DFT results

DFT (r2SCAN) gives AsSe in C2/c (at 4.5 GPa) (remark: doubtful: it includes the strain energy of another functional's geometry) an enthalpy with the Cmc21 phase taken as zero of -162.5 meV atom⁻¹.